Calculated properties

Calculations on neutral V_Al (site 2 of 6) in trigonal Al3PSb2 (space group P3m1, trigonal) (36-atom cell, from the pure elements) with r2SCAN+rVV10 yield a formation energy E_f of 3.96 eV.